Calculations on Fe$_{2}$Pt (space group I4$_{1}$/amd, #141) (transition: Curie) with r2SCAN linear response yield a mean-field Curie temperature from linear-response theory of 1451 K, a Weiss temperature from linear-response exchange parameters of 1429 K, an energy width of the spin-wave dispersion from a linear-response (LR) calculation of 394 meV and a D$_{sw}$ (linear response) of 371 meV Å².
With r2SCAN linear response, we obtain for Co$_{4}$Si$_{3}$Zn (space group R3, #146) (transition: Curie) a mean-field Curie temperature from linear-response theory of 328 K, a Weiss temperature from linear-response exchange parameters of 328 K, an energy width of the spin-wave dispersion from a linear-response (LR) calculation of 494 meV and a D$_{sw}$ (linear response) of 450 meV Å².
Calculations on AlCoNi$_{6}$ (space group P4/mmm, #123) (transition: Curie) with r2SCAN linear response yield a mean-field Curie temperature from linear-response theory of 1066 K, a Weiss temperature from linear-response exchange parameters of 1066 K and an energy width of the spin-wave dispersion from a linear-response (LR) calculation of 129 meV.